Simulation summary

| compound | method | remark | highest zone-center phonon [cm-1] |
|---|---|---|---|
| zinc-blende manganese mononitride | r2SCAN meta-GGA | without LO-TO splitting | 529 |